1. beta-Si₃N₄, Bi_Si center, charge -2, spin 1/2, about Cs symmetry, nucleus: N with 2 Si at 1.66 to 1.67 Å and 1 Bi at 2.39 Å, 2.39 Å from the atom with the most spin, mean of 2 alike: HSE ¹⁴N principal hyperfine coupling constant (smallest in magnitude) 22.8 MHz, principal component of A(¹⁴N) with the second-largest magnitude 22.9 MHz, A(¹⁴N) principal value (largest in magnitude) 35.7 MHz, core-polarization contribution to the ¹⁴N isotropic hyperfine coupling constant -3.79 MHz
2. wurtzite GaN (space group P63mc), Cd on Ga's site next to S on N's site, charge +1, spin 1/2, about C1 symmetry, nucleus: N with 3 Ga at 1.94 to 1.95 Å and 1 Cd at 2.21 Å, with the most spin: HSE ¹⁴N principal hyperfine coupling constant (smallest in magnitude) -5.74 MHz, principal component of A(¹⁴N) with the second-largest magnitude -5.81 MHz, A(¹⁴N) principal value (largest in magnitude) 66.8 MHz, core-polarization contribution to the ¹⁴N isotropic hyperfine coupling constant -24.8 MHz
3. monoclinic ZrO₂, Ga_Zr–N_O center, charge +3, spin 1/2, on the O site with 3 Zr at a mean 2.09 Å, about C1 symmetry, nucleus: N with 2 O at 1.29 to 1.35 Å, 1 Ga at 1.94 Å and 1 Zr at 2.79 Å, part of the defect and with the most spin: HSE ¹⁴N principal hyperfine coupling constant (smallest in magnitude) 10.3 MHz, principal component of A(¹⁴N) with the second-largest magnitude 11.2 MHz, A(¹⁴N) principal value (largest in magnitude) 108 MHz, core-polarization contribution to the ¹⁴N isotropic hyperfine coupling constant -31.5 MHz
4. wurtzite AlN, O_N–Sc_Al center, charge 0, spin 1/2, about C1 symmetry, nucleus: N with 4 Al at 1.87 to 1.90 Å, 3.57 Å from the atom with the most spin: HSE ¹⁴N principal hyperfine coupling constant (smallest in magnitude) 30.2 MHz, principal component of A(¹⁴N) with the second-largest magnitude 30.3 MHz, A(¹⁴N) principal value (largest in magnitude) 37.0 MHz, core-polarization contribution to the ¹⁴N isotropic hyperfine coupling constant -1.57 MHz
5. B1 MgO, Ga_Mg–N_O center, charge -1, spin 1/2, about C4v symmetry, nucleus: N with 1 Ga at 1.90 Å and 5 Mg at 2.08 to 2.10 Å, part of the defect, 1.9 Å from the atom with the most spin: HSE (remark: this charge is never the stable one) ¹⁴N principal hyperfine coupling constant (smallest in magnitude) 23.9 MHz, principal component of A(¹⁴N) with the second-largest magnitude 23.9 MHz, A(¹⁴N) principal value (largest in magnitude) 34.5 MHz, core-polarization contribution to the ¹⁴N isotropic hyperfine coupling constant -2.80 MHz
6. ordered Hf₀.₅Zr₀.₅O₂ (space group Pc), La_Zr–N_O center, polar orthorhombic phase, Hf and Zr in alternate (001) planes, charge +1, spin 1/2, on the O site with 2 Hf and 2 Zr at a mean 2.19 Å, about C1 symmetry, nucleus: N with 1 O at 1.35 Å, 1 Hf at 2.14 Å, 1 Zr at 2.17 Å and 1 La at 2.67 Å, part of the defect and with the most spin: HSE ¹⁴N principal hyperfine coupling constant (smallest in magnitude) -9.41 MHz, principal component of A(¹⁴N) with the second-largest magnitude -11.9 MHz, A(¹⁴N) principal value (largest in magnitude) 96.1 MHz, core-polarization contribution to the ¹⁴N isotropic hyperfine coupling constant -35.5 MHz
7. zircon-type ZrSiO₄, N_O–N_O center, charge -1, spin 1/2, about C1 symmetry, nucleus: N with 1 Si at 1.66 Å and 2 Zr at 2.04 to 2.19 Å, part of the defect, 2.76 Å from the atom with the most spin: HSE (remark: this charge is never the stable one) ¹⁴N principal hyperfine coupling constant (smallest in magnitude) 3.73 MHz, principal component of A(¹⁴N) with the second-largest magnitude 4.16 MHz, A(¹⁴N) principal value (largest in magnitude) 23.9 MHz, core-polarization contribution to the ¹⁴N isotropic hyperfine coupling constant -6.57 MHz
8. sinoite (Si₂N₂O), Mn_Si center, charge +1, spin 1, about C1 symmetry, nucleus: N with 1 Mn at 1.76 Å and 2 Si at 1.76 Å, 1.76 Å from the atom with the most spin, the higher in isotropic coupling's size of 2 such: HSE ¹⁴N principal hyperfine coupling constant (smallest in magnitude) -0.20 MHz, principal component of A(¹⁴N) with the second-largest magnitude -3.39 MHz, A(¹⁴N) principal value (largest in magnitude) -8.15 MHz, core-polarization contribution to the ¹⁴N isotropic hyperfine coupling constant 0.10 MHz
9. BN (space group F-43m), vacancy of N next to interstitial H, charge +1, spin 1/2, about C3v symmetry, nucleus: N with 4 B at 1.54 to 1.56 Å, 2.21 Å from the atom with the most spin, mean of 3 alike: HSE ¹⁴N principal hyperfine coupling constant (smallest in magnitude) 3.17 MHz, principal component of A(¹⁴N) with the second-largest magnitude 3.25 MHz, A(¹⁴N) principal value (largest in magnitude) 6.10 MHz, core-polarization contribution to the ¹⁴N isotropic hyperfine coupling constant -0.53 MHz